Task: estimate the RPBE on rescaled r2SCAN geometries result for a free-standing wire, 1.28 nm across and running along [110], of HfN [Fm-3m] (periodic Hf18N18 cell of 36 atoms, competing spin-polarized solution, site moments reaching 0.26 μ_B and adding up to 0.33 μ_B per cell).
Answer: relative energy per 36-atom cell (above its spin state with moments of up to 0.38 μB that sum to 0.35 μB) 0.070 eV